{"compound": "YZnSn2", "space_group": "P4/nmm", "method": "rev-vdW-DF2", "calculated E_gap [eV]": 0.00}
{"compound": "CdIn2HfO6", "space_group": "R3", "method": "r2SCAN meta-GGA", "calculated E_gap [eV]": 2.46}
{"compound": "RhRu", "space_group": "Pm-3m", "method": "HSE12", "calculated E_gap [eV]": 0.00}
{"compound": "3C-SiC", "space_group": "F-43m", "method": "HSE06 hybrid DFT", "calculated E_gap [eV]": 2.25, "lab value": "band gap = 2.39 eV (cubic, 300 K)"}